Relaxed structures from a DFT study of interstitial H in amorphous Al-Sn-Zn oxide (Al:Sn:Zn = 1:2:4)

They can include metastable forms and reference structures, such as a clean host or a free molecule. Learned potentials proposed many of the starting structures, and made any amorphous part.

A periodic cell (Al10HO95Sn20Zn40, charge -1), relaxed in HSE06:
166
Lattice="12.6635 0 0 0 12.6635 0 0 0 12.6635" pbc="T T T"
O 5.761 7.817 0.063
O 11.605 4.286 0.23
Sn 9.636 11.828 0.191
Zn 3.499 11.871 0.517
Al 10.78 5.811 0.597
Zn 2.427 8.537 0.591
O 0.372 2.187 0.84
Zn 6.144 4.1 0.752
O 1.629 4.862 0.842
O 3.115 2.465 0.895
O 4.602 5.276 0.863
Zn 0.254 11.183 1.081
Al 9.008 3.427 1.378
O 9.263 5.157 1.417
Al 6.564 11.178 1.417
O 1.802 12.273 1.352
O 11.109 11.806 1.522
O 7.85 7.624 1.578
O 10.881 8.709 1.553
O 8.149 11.93 1.654
O 5.052 12.042 1.792
O 7.391 3.254 1.946
O 10.332 2.387 1.976
Zn 0.124 4.234 1.987
Sn 3.259 4.305 1.96
O 1.64 7.535 2.054
O 4.054 8.341 2.109
Sn 1.62 1.389 2.242
O 11.643 6.182 2.188
Sn 5.94 7.943 2.164
Sn 12.484 8.056 2.504
O 6.595 9.824 2.677
Zn 9.309 8.634 2.754
O 0.388 9.952 2.77
O 4.827 3.672 3.003
Zn 8.194 5.796 2.978
O 1.902 3.275 3.065
Al 2.94 7.609 3.265
Zn 11.394 11.067 3.3
Al 4.593 12.588 3.418
O 3.085 0.791 3.545
O 12.622 1.26 3.491
Zn 6.474 2.656 3.506
O 3.408 5.919 3.487
Zn 8.776 12.219 3.512
O 6.364 6.553 3.622
O 9.625 10.34 3.651
O 12.095 4.12 3.791
Sn 10.941 2.448 3.884
O 9.405 7.036 3.862
O 5.87 0.951 4.09
Sn 10.931 5.749 4.106
O 9.537 4.192 4.194
O 12.209 7.477 4.354
O 9.526 1.083 4.514
O 2.652 8.863 4.473
Al 6.449 10.174 4.476
Zn 1.308 10.346 4.536
O 4.846 11.186 4.546
Sn 4.935 4.981 4.552
Zn 2.779 2.519 4.683
O 7.452 11.593 4.829
O 5.331 8.819 4.922
O 12.416 11.413 4.868
O 6.6 3.936 4.977
Zn 0.218 0.624 5.353
Al 3.86 9.782 5.454
O 3.775 3.806 5.616
Zn 9.495 10.142 5.56
O 7.64 9.218 5.694
Zn 8.272 4.308 5.772
Sn 6.289 0.141 5.905
O 11.408 2.204 5.911
Sn 6.506 7.465 5.863
O 1.818 1.498 6.031
O 2.642 11.019 6.015
O 11.066 5.9 6.139
O 4.893 6.315 6.09
O 1.39 6.713 6.244
O 7.941 6.21 6.251
O 10.599 8.752 6.325
Sn 12.377 7.818 6.355
Zn 9.513 7.213 6.608
Zn 3.022 0.136 6.665
Sn 9.738 1.23 6.664
O 9.94 11.766 6.657
O 4.771 1.019 6.809
Zn 3.186 6.945 6.783
Zn 11.945 11.286 6.819
O 7.718 1.087 6.937
Zn 11.155 4.046 6.85
H 12.576 0.113 7.058
O 9.326 3.341 7.142
O 3.697 8.883 7.127
O 0.355 9.634 7.087
Zn 4.464 2.99 7.179
O 5.853 11.23 7.216
Zn 1.117 2.464 7.544
Zn 7.32 9.97 7.587
Zn 2.178 10.063 7.727
Zn 0.891 5.702 7.839
O 6.529 8.059 7.91
O 0.029 4.005 8.007
O 2.766 3.292 8.129
O 12.367 7.248 8.312
O 9.189 7.612 8.544
Zn 6.858 1.763 8.589
Zn 4.857 8.735 8.637
Zn 9.77 11.701 8.646
O 10.353 0.946 8.661
O 5.536 3.211 8.728
O 2.627 6.151 8.744
Al 5.09 11.837 8.731
O 3.334 12.144 8.663
O 0.952 1.08 8.917
Zn 9.038 4.102 8.993
Al 7.599 7.141 9.034
Zn 12.402 9.327 9.041
O 8.291 10.601 9.145
O 7.418 5.444 9.208
O 11.593 11.23 9.249
Zn 10.786 6.788 9.358
O 6.168 0.243 9.53
O 1.707 9.381 9.553
Sn 2.926 4.347 9.705
O 10.538 4.976 9.716
O 5.334 10.357 9.753
O 7.894 2.841 9.891
Zn 12.134 4.014 9.929
Sn 11.982 0.437 9.968
Zn 2.483 7.655 9.978
Sn 2.484 0.606 10.122
Zn 9.211 9.201 10.122
Sn 6.343 4.149 10.302
O 11.094 8.551 10.272
O 4.447 7.929 10.365
O 4.519 4.987 10.638
O 7.568 8.028 10.618
Zn 7.141 11.576 10.555
O 12.171 2.333 10.832
O 2.823 2.53 10.78
O 1.226 4.756 10.833
O 1.008 12.252 11.014
Zn 1.533 10.412 11.165
O 3.847 0.155 11.523
Zn 7.859 1.802 11.541
Sn 5.086 9.407 11.534
O 8.262 12.617 11.664
O 10.955 0.373 11.831
O 6.048 2.766 11.879
O 2.398 7.077 11.89
O 7.028 5.258 11.994
Zn 4.369 6.406 11.978
O 9.726 10.022 12.013
Zn 4.351 1.94 12.108
Zn 1.565 3.055 12.23
Al 1.091 5.931 12.208
Sn 11.237 8.63 12.239
Sn 7.813 7.011 12.314
O 9.8 7.007 12.256
O 3.308 10.01 12.309
O 9.267 2.767 12.427
O 12.264 6.82 12.44
O 6.376 10.597 12.417
O 0.363 9.611 12.524
Sn 11.21 2.284 12.626

A periodic cell (Al10HO95Sn20Zn40, charge +1), relaxed in r2SCAN:
166
Lattice="12.6635 0 0 0 12.6635 0 0 0 12.6635" pbc="T T T"
O 5.758 7.829 0.068
Sn 9.572 11.886 0.134
O 11.594 4.324 0.152
Zn 3.514 11.864 0.46
Al 10.759 5.827 0.592
Zn 2.524 8.501 0.611
O 0.356 2.205 0.751
O 3.102 2.478 0.849
Zn 6.098 4.095 0.777
O 1.603 4.888 0.832
O 4.611 5.34 0.905
Al 8.972 3.416 1.336
Zn 0.353 11.067 1.262
O 1.807 12.263 1.288
O 9.26 5.144 1.416
Al 6.545 11.176 1.383
O 7.85 7.609 1.598
O 10.869 8.81 1.566
O 8.142 11.954 1.611
O 11.125 11.93 1.68
O 5.036 12.045 1.751
H 11.386 0.183 1.923
O 10.303 2.361 1.926
O 7.365 3.225 1.928
Zn 0.115 4.234 1.973
Sn 3.238 4.331 1.954
Sn 1.632 1.402 2.146
O 1.615 7.602 2.063
O 4.027 8.347 2.127
O 11.613 6.21 2.179
Sn 5.918 7.925 2.176
Sn 12.454 8.088 2.517
O 6.599 9.831 2.646
Zn 9.279 8.658 2.746
O 1.853 3.265 3.032
O 4.803 3.65 2.992
Zn 8.2 5.83 2.951
O 0.303 10.008 2.989
O 12.512 1.17 3.286
Al 2.904 7.619 3.297
Al 4.565 12.583 3.383
O 3.055 0.797 3.508
Zn 6.474 2.651 3.506
O 3.368 5.918 3.488
Zn 8.706 12.277 3.482
O 6.367 6.527 3.644
O 9.587 10.386 3.633
Zn 11.371 11.017 3.575
O 12.075 4.115 3.772
Sn 10.868 2.48 3.876
O 9.393 7.081 3.886
O 5.853 0.941 4.059
Sn 10.918 5.761 4.118
O 9.512 4.215 4.196
O 12.194 7.476 4.358
Al 6.415 10.171 4.442
O 9.394 1.153 4.463
O 2.609 8.843 4.524
O 4.828 11.181 4.509
Zn 2.763 2.49 4.638
Sn 4.898 4.959 4.552
Zn 1.213 10.293 4.846
O 7.446 11.581 4.819
O 5.306 8.799 4.876
O 6.556 3.894 5.019
Zn 0.193 0.685 5.164
O 12.345 11.517 5.167
Al 3.848 9.785 5.439
Zn 9.309 10.239 5.544
O 3.693 3.795 5.598
O 7.609 9.204 5.679
Zn 8.235 4.344 5.753
Sn 6.482 7.435 5.831
Sn 6.263 0.152 5.887
O 11.445 2.008 5.861
O 1.729 1.454 5.963
O 2.661 11.044 6.02
O 4.868 6.288 6.101
O 11.02 6.03 6.169
O 1.388 6.641 6.209
O 7.973 6.237 6.264
O 10.658 8.951 6.341
Sn 12.398 7.783 6.353
Zn 9.479 7.398 6.53
Zn 3 0.166 6.614
Sn 9.682 1.274 6.627
O 9.833 11.815 6.643
Zn 3.166 6.982 6.726
O 4.734 1.038 6.804
Zn 11.643 10.889 6.894
O 7.659 1.128 6.95
O 0.516 9.58 6.962
Zn 4.419 3 7.145
O 9.326 3.355 7.092
O 3.695 8.891 7.117
Zn 10.998 4.344 7.189
O 5.822 11.229 7.181
Zn 1.021 2.465 7.438
Zn 7.251 9.954 7.598
Zn 0.95 5.686 7.835
Zn 2.254 10.147 7.803
O 6.509 8.054 7.888
O 0.045 4.021 7.956
O 2.7 3.18 8.097
O 12.41 7.28 8.341
O 9.18 7.675 8.505
Zn 6.718 1.784 8.571
Zn 4.824 8.666 8.625
Zn 9.626 11.767 8.637
O 3.27 12.059 8.599
O 10.309 0.943 8.655
O 0.871 0.968 8.722
O 2.665 6.133 8.722
Al 5.039 11.806 8.697
O 5.391 3.258 8.766
Zn 8.929 4.089 8.98
Al 7.595 7.157 9.006
O 11.582 11.193 8.968
Zn 12.463 9.281 9.051
O 8.228 10.613 9.149
O 7.402 5.458 9.214
O 10.574 4.959 9.334
Zn 10.766 6.839 9.308
O 6.07 0.253 9.514
Sn 2.952 4.294 9.641
O 1.714 9.385 9.585
O 5.311 10.327 9.706
Sn 11.941 0.405 9.878
O 7.807 2.837 9.852
Zn 12.168 4.038 9.888
Sn 2.414 0.591 10.02
Zn 2.485 7.636 9.959
Zn 9.195 9.227 10.09
Sn 6.289 4.178 10.324
O 11.073 8.586 10.26
O 4.454 7.882 10.363
Zn 7.058 11.599 10.541
O 7.558 8.05 10.597
O 12.102 2.319 10.716
O 2.766 2.491 10.73
O 4.455 4.96 10.714
O 1.211 4.748 10.804
O 0.932 12.228 10.916
Zn 1.53 10.415 11.218
O 3.782 0.124 11.444
Zn 7.784 1.831 11.525
Sn 5.096 9.397 11.499
O 8.246 0 11.559
O 10.979 0.344 11.863
O 6.003 2.761 11.891
O 2.38 7.09 11.88
Zn 4.315 1.899 12.04
O 7.018 5.244 12.009
Zn 4.333 6.415 11.989
O 9.736 10.077 12.018
Zn 1.575 3.091 12.189
Al 1.068 5.941 12.176
O 9.781 7.027 12.249
Sn 11.225 8.647 12.239
Sn 7.779 7.025 12.306
O 3.307 9.998 12.297
O 9.234 2.797 12.357
O 12.245 6.843 12.427
O 6.384 10.625 12.367
Sn 11.191 2.337 12.534
O 0.333 9.656 12.584

A periodic cell (Al10HO95Sn20Zn40, charge +1), relaxed in HSE06:
166
Lattice="12.6635 0 0 0 12.6635 0 0 0 12.6635" pbc="T T T"
O 5.753 7.835 0.065
Sn 9.573 11.883 0.137
O 11.585 4.317 0.167
Zn 3.507 11.868 0.475
Al 10.756 5.825 0.601
Zn 2.549 8.479 0.62
O 0.349 2.191 0.75
Zn 6.104 4.089 0.751
O 1.599 4.882 0.84
O 3.091 2.478 0.853
O 4.587 5.296 0.869
Al 8.98 3.418 1.35
Zn 0.348 11.059 1.271
O 1.797 12.27 1.3
O 9.251 5.148 1.418
Al 6.546 11.178 1.386
O 7.843 7.623 1.576
O 10.886 8.785 1.57
O 8.149 11.938 1.61
O 11.119 11.936 1.682
O 5.041 12.047 1.76
H 11.378 0.183 1.924
O 10.312 2.371 1.941
O 7.365 3.215 1.91
Zn 0.106 4.231 1.978
Sn 3.234 4.322 1.95
Sn 1.629 1.405 2.149
O 1.616 7.605 2.076
O 4.034 8.334 2.126
O 11.616 6.2 2.185
Sn 5.925 7.945 2.163
Sn 12.459 8.072 2.524
Zn 9.293 8.657 2.743
O 6.59 9.834 2.651
Zn 8.188 5.853 2.944
O 1.858 3.261 3.027
O 4.795 3.661 2.986
O 0.3 9.988 2.991
O 12.518 1.188 3.285
Al 2.914 7.615 3.298
Al 4.571 12.587 3.39
O 3.062 0.8 3.496
Zn 6.46 2.656 3.492
O 3.373 5.913 3.475
Zn 8.702 12.272 3.486
O 6.355 6.56 3.618
O 9.595 10.388 3.635
Zn 11.382 11.013 3.578
O 12.07 4.115 3.78
Sn 10.869 2.486 3.882
O 9.403 7.071 3.871
O 5.857 0.94 4.069
Sn 10.915 5.754 4.114
O 9.528 4.208 4.197
O 12.182 7.468 4.356
O 9.411 1.151 4.464
Sn 4.897 4.965 4.539
O 2.627 8.837 4.524
Al 6.409 10.176 4.451
O 4.826 11.185 4.516
Zn 2.768 2.492 4.638
Zn 1.222 10.287 4.848
O 7.436 11.581 4.822
O 5.31 8.811 4.894
O 6.569 3.936 4.969
Zn 0.2 0.705 5.161
O 12.365 11.531 5.158
Al 3.852 9.784 5.449
Zn 9.308 10.227 5.54
O 3.724 3.788 5.589
Zn 8.239 4.349 5.745
O 7.602 9.208 5.692
Sn 6.473 7.445 5.836
Sn 6.264 0.147 5.891
O 11.437 2.012 5.855
O 1.741 1.455 5.974
O 2.669 11.035 6.035
O 4.862 6.302 6.07
O 11.015 6.022 6.157
O 7.957 6.251 6.243
O 1.371 6.651 6.209
Sn 12.381 7.779 6.341
O 10.656 8.942 6.335
Zn 9.475 7.387 6.536
Zn 3.009 0.16 6.627
Sn 9.689 1.267 6.614
O 9.844 11.817 6.629
Zn 3.155 6.986 6.712
O 4.743 1.032 6.793
O 7.676 1.106 6.937
O 0.511 9.566 6.926
Zn 11.654 10.893 6.875
O 9.328 3.343 7.082
O 3.696 8.882 7.126
Zn 4.434 3.002 7.152
Zn 11.008 4.329 7.178
O 5.821 11.236 7.192
Zn 1.061 2.476 7.457
Zn 7.242 9.955 7.613
Zn 0.932 5.706 7.834
Zn 2.239 10.112 7.792
O 6.506 8.046 7.893
O 0.055 4.023 7.961
O 2.728 3.226 8.11
O 12.383 7.297 8.322
O 9.172 7.67 8.504
O 10.328 0.935 8.638
Zn 6.765 1.766 8.576
Zn 4.832 8.674 8.637
Zn 9.647 11.756 8.617
O 3.278 12.094 8.621
O 5.475 3.249 8.719
O 2.632 6.144 8.743
Al 5.04 11.817 8.707
O 0.875 0.991 8.752
Zn 8.928 4.089 8.965
Al 7.594 7.15 9.007
Zn 12.442 9.277 9.048
O 11.598 11.202 8.959
O 7.404 5.454 9.21
O 8.245 10.611 9.154
O 10.576 4.957 9.317
Zn 10.756 6.838 9.307
O 6.087 0.246 9.516
O 1.691 9.387 9.582
Sn 2.909 4.321 9.662
O 5.304 10.334 9.72
Sn 11.94 0.411 9.877
O 7.83 2.841 9.87
Zn 12.153 4.022 9.884
Sn 2.407 0.595 10.038
Zn 2.474 7.645 9.981
Zn 9.187 9.216 10.106
Sn 6.294 4.165 10.298
O 11.065 8.581 10.279
O 4.442 7.901 10.376
Zn 7.068 11.597 10.546
O 7.569 8.03 10.602
O 12.073 2.313 10.723
O 2.748 2.501 10.724
O 4.464 4.957 10.656
O 1.196 4.752 10.818
O 0.922 12.232 10.908
Zn 1.512 10.414 11.218
O 3.76 0.139 11.459
Zn 7.792 1.836 11.539
Sn 5.079 9.405 11.509
O 8.234 12.66 11.593
O 10.964 0.346 11.866
O 5.995 2.768 11.863
O 2.38 7.075 11.891
Zn 4.303 1.915 12.035
O 6.998 5.26 11.987
Zn 4.353 6.396 11.966
O 9.747 10.077 12.041
Zn 1.57 3.093 12.205
Al 1.062 5.939 12.195
Sn 11.222 8.64 12.248
Sn 7.781 7.016 12.305
O 9.778 7.021 12.26
O 3.302 9.998 12.303
O 9.245 2.787 12.382
O 12.241 6.842 12.435
O 6.367 10.617 12.378
Sn 11.189 2.332 12.544
O 0.31 9.662 12.578

A periodic cell (Al10HO95Sn20Zn40, charge +1), relaxed in r2SCAN:
166
Lattice="12.6635 0 0 0 12.6635 0 0 0 12.6635" pbc="T T T"
O 11.493 4.311 0.055
O 5.746 7.812 0.08
Sn 9.629 11.828 0.207
Al 10.712 5.844 0.544
Zn 3.486 11.843 0.48
Zn 2.47 8.539 0.614
Zn 6.106 4.103 0.79
O 0.315 2.283 0.863
O 1.554 4.887 0.895
O 4.589 5.314 0.897
O 3.018 2.5 0.976
Zn 0.202 11.173 1.161
O 1.77 12.258 1.284
Al 8.979 3.425 1.372
O 9.229 5.163 1.4
Al 6.55 11.172 1.389
O 10.839 8.732 1.541
O 7.843 7.625 1.6
O 11.082 11.857 1.585
O 8.119 11.951 1.645
O 5.025 12.021 1.75
Zn 12.547 4.27 1.785
O 10.365 2.463 1.968
O 7.366 3.258 1.962
Sn 3.213 4.381 1.988
O 11.593 6.178 2.149
O 1.596 7.585 2.056
O 4.009 8.342 2.124
Sn 1.598 1.361 2.189
Sn 5.905 7.944 2.185
Sn 12.444 8.121 2.511
O 6.591 9.83 2.661
Zn 9.297 8.673 2.778
Zn 8.187 5.907 2.899
O 4.749 3.627 3.026
O 0.294 10.024 2.961
O 1.921 3.26 3.264
Al 2.885 7.621 3.291
O 12.614 1.208 3.408
Zn 11.377 11.196 3.431
Al 4.585 12.542 3.383
O 3.076 0.767 3.497
Zn 6.463 2.633 3.5
O 3.354 5.915 3.506
Zn 8.737 12.255 3.483
O 6.355 6.528 3.633
H 1.092 3.659 3.675
O 12.226 4.095 3.719
O 9.623 10.379 3.652
Sn 10.947 2.439 3.898
O 9.422 7.05 3.882
O 5.843 0.934 4.059
Sn 10.968 5.74 4.107
O 9.662 4.151 4.244
O 12.236 7.431 4.337
O 9.461 1.121 4.481
O 2.6 8.837 4.522
Al 6.425 10.167 4.459
O 4.826 11.161 4.522
Sn 4.921 4.952 4.569
Zn 3.062 2.293 4.742
Zn 1.19 10.299 4.796
O 7.447 11.584 4.825
O 5.313 8.79 4.886
O 6.607 3.91 4.974
O 12.324 11.527 5.128
Zn 0.256 0.658 5.268
Al 3.842 9.769 5.439
Zn 9.355 10.212 5.542
O 3.749 3.775 5.648
Zn 8.289 4.326 5.727
O 7.621 9.203 5.683
Sn 6.497 7.433 5.841
Sn 6.281 0.154 5.9
O 11.494 2.017 5.901
O 1.804 1.432 6.021
O 2.651 11.022 6.037
O 4.882 6.28 6.108
O 11.058 5.991 6.161
O 7.983 6.217 6.247
O 1.398 6.607 6.218
Sn 12.407 7.759 6.339
O 10.662 8.901 6.339
Zn 9.495 7.353 6.545
Sn 9.719 1.255 6.633
Zn 3.026 0.113 6.713
O 4.731 1.064 6.737
Zn 3.172 6.957 6.736
O 9.848 11.793 6.661
O 0.509 9.561 6.93
Zn 11.659 10.885 6.864
O 7.693 1.115 6.957
O 9.342 3.339 7.102
O 3.704 8.863 7.116
Zn 4.478 3.014 7.214
Zn 11.035 4.303 7.203
O 5.837 11.241 7.205
Zn 1.086 2.47 7.47
Zn 7.273 9.954 7.596
Zn 2.239 10.084 7.778
Zn 0.935 5.691 7.865
O 6.517 8.042 7.888
O 0.081 4 8.008
O 2.767 3.131 8.188
O 12.412 7.274 8.332
O 9.179 7.646 8.515
Zn 6.829 1.744 8.619
Zn 4.835 8.657 8.631
O 3.331 12.098 8.649
O 10.344 0.937 8.661
O 2.654 6.122 8.749
Zn 9.67 11.747 8.654
Al 5.088 11.793 8.748
O 0.907 0.974 8.756
O 5.505 3.197 8.775
Zn 8.928 4.075 8.978
Al 7.592 7.139 9.015
Zn 12.457 9.278 9.034
O 11.628 11.19 8.952
O 8.253 10.601 9.146
O 7.41 5.437 9.23
O 10.584 4.942 9.321
Zn 10.772 6.824 9.315
O 6.142 0.223 9.554
O 1.717 9.376 9.569
Sn 2.917 4.306 9.701
O 5.326 10.301 9.719
Sn 11.971 0.398 9.897
O 7.861 2.821 9.931
Zn 12.14 4.019 9.943
Zn 2.485 7.635 9.975
Sn 2.447 0.612 10.06
Zn 9.193 9.207 10.105
O 11.087 8.571 10.244
Sn 6.312 4.146 10.35
O 4.449 7.871 10.369
O 7.525 8.046 10.593
Zn 7.127 11.558 10.584
O 4.476 4.948 10.702
O 12.189 2.311 10.795
O 2.762 2.512 10.821
O 1.202 4.755 10.855
O 0.968 12.225 10.938
Zn 1.533 10.404 11.204
O 3.798 0.159 11.504
Sn 5.095 9.383 11.508
Zn 7.758 1.765 11.585
O 8.28 12.615 11.636
O 10.981 0.316 11.792
O 5.988 2.743 11.935
O 2.389 7.089 11.903
O 7.004 5.245 12.023
Zn 4.345 6.408 11.982
O 9.714 10.034 11.986
Zn 4.278 1.93 12.145
Zn 1.495 3.074 12.205
Al 1.074 5.959 12.212
O 9.756 7.02 12.193
Sn 11.226 8.65 12.221
Sn 7.761 7.033 12.306
O 3.305 9.998 12.289
O 9.21 2.712 12.432
O 12.228 6.829 12.413
O 6.39 10.594 12.381
Sn 11.162 2.247 12.569
O 0.349 9.633 12.58

A periodic cell (Al10HO95Sn20Zn40, charge +1), relaxed in HSE06:
166
Lattice="12.6635 0 0 0 12.6635 0 0 0 12.6635" pbc="T T T"
O 11.486 4.308 0.064
O 5.744 7.822 0.076
Sn 9.634 11.824 0.212
Zn 3.479 11.844 0.5
Al 10.709 5.841 0.553
Zn 2.489 8.52 0.62
Zn 6.111 4.097 0.772
O 0.313 2.272 0.855
O 1.551 4.885 0.905
O 4.568 5.28 0.867
O 3.006 2.506 0.98
Zn 0.2 11.163 1.168
O 1.76 12.266 1.3
Al 8.988 3.424 1.377
O 9.221 5.162 1.402
Al 6.549 11.172 1.395
O 10.858 8.712 1.545
O 7.835 7.635 1.58
O 11.077 11.848 1.585
O 8.124 11.932 1.645
Zn 12.538 4.264 1.786
O 5.029 12.021 1.763
O 7.37 3.234 1.937
O 10.377 2.473 1.975
Sn 3.211 4.382 1.986
O 1.599 7.587 2.069
O 4.017 8.331 2.122
Sn 1.6 1.368 2.188
O 11.592 6.171 2.154
Sn 5.911 7.96 2.172
Sn 12.45 8.102 2.517
O 6.58 9.829 2.668
Zn 9.312 8.669 2.774
Zn 8.178 5.926 2.896
O 4.75 3.645 3.011
O 0.29 9.999 2.965
O 1.922 3.268 3.259
Al 2.897 7.619 3.29
O 12.626 1.241 3.407
Zn 11.382 11.173 3.433
Al 4.589 12.549 3.393
O 3.082 0.779 3.486
Zn 6.455 2.638 3.485
O 3.362 5.913 3.493
Zn 8.73 12.25 3.487
O 6.341 6.555 3.605
H 1.096 3.663 3.662
O 12.223 4.098 3.723
O 9.623 10.378 3.656
Sn 10.949 2.446 3.9
O 9.434 7.041 3.868
O 5.846 0.935 4.071
Sn 10.967 5.732 4.102
O 9.676 4.148 4.247
O 12.227 7.42 4.334
O 9.477 1.12 4.479
Sn 4.928 4.959 4.549
O 2.619 8.833 4.521
Al 6.417 10.172 4.467
O 4.821 11.165 4.529
Zn 3.048 2.3 4.749
Zn 1.196 10.289 4.799
O 7.434 11.586 4.828
O 6.623 3.948 4.923
O 5.316 8.801 4.905
O 12.346 11.541 5.117
Zn 0.261 0.68 5.258
Al 3.846 9.768 5.448
Zn 9.351 10.2 5.54
O 3.786 3.773 5.631
Zn 8.292 4.332 5.721
O 7.611 9.209 5.701
Sn 6.283 0.152 5.905
O 11.483 2.019 5.893
Sn 6.486 7.447 5.852
O 1.813 1.426 6.038
O 11.053 5.984 6.149
O 4.881 6.29 6.076
O 2.66 11.009 6.057
O 7.966 6.232 6.226
O 1.383 6.614 6.22
Sn 12.388 7.747 6.327
O 10.659 8.89 6.332
Zn 9.49 7.344 6.549
Sn 9.723 1.25 6.621
O 9.858 11.796 6.646
Zn 3.036 0.103 6.732
O 4.741 1.061 6.729
Zn 3.165 6.951 6.718
Zn 11.671 10.889 6.841
O 7.705 1.099 6.947
O 0.501 9.542 6.881
O 9.341 3.328 7.095
O 3.707 8.846 7.123
Zn 4.482 3.013 7.217
Zn 11.041 4.289 7.192
O 5.838 11.254 7.221
Zn 1.114 2.474 7.494
Zn 7.263 9.959 7.615
Zn 2.215 10.026 7.756
Zn 0.924 5.704 7.865
O 6.514 8.036 7.896
O 0.085 4.003 8.009
O 2.78 3.191 8.186
O 12.387 7.288 8.315
O 9.171 7.638 8.512
O 10.363 0.927 8.644
Zn 6.853 1.735 8.621
Zn 4.84 8.667 8.643
Zn 9.689 11.735 8.633
O 5.552 3.198 8.747
O 3.349 12.148 8.679
O 0.911 0.992 8.789
O 2.628 6.129 8.769
Al 5.093 11.807 8.764
O 11.643 11.194 8.941
Zn 8.928 4.074 8.971
Al 7.592 7.131 9.017
Zn 12.433 9.271 9.034
O 7.407 5.435 9.229
O 8.27 10.599 9.155
O 10.585 4.937 9.312
Zn 10.763 6.82 9.312
O 6.162 0.22 9.564
O 1.693 9.371 9.562
Sn 2.897 4.326 9.715
O 5.319 10.31 9.733
Sn 11.968 0.401 9.898
O 7.869 2.827 9.941
Zn 12.134 4.007 9.937
Zn 2.474 7.639 9.995
Sn 2.437 0.613 10.085
Zn 9.186 9.197 10.125
Sn 6.314 4.138 10.333
O 11.078 8.562 10.262
O 4.436 7.893 10.382
O 7.539 8.027 10.599
Zn 7.142 11.56 10.593
O 4.484 4.951 10.66
O 12.162 2.305 10.794
O 2.75 2.518 10.809
O 1.198 4.755 10.868
O 0.957 12.222 10.931
Zn 1.516 10.398 11.201
O 3.771 0.174 11.528
Sn 5.079 9.395 11.52
Zn 7.77 1.772 11.592
O 8.277 12.613 11.669
O 10.975 0.318 11.793
O 5.982 2.751 11.912
O 2.385 7.076 11.912
O 6.988 5.26 12.007
Zn 4.36 6.396 11.966
O 9.728 10.033 12.006
Zn 4.271 1.945 12.14
Zn 1.5 3.082 12.217
Al 1.068 5.955 12.228
O 9.752 7.017 12.208
Sn 11.224 8.642 12.232
Sn 7.763 7.025 12.305
O 3.299 9.998 12.295
O 9.226 2.704 12.446
O 12.225 6.827 12.42
O 6.372 10.591 12.393
Sn 11.165 2.245 12.571
O 0.33 9.633 12.571
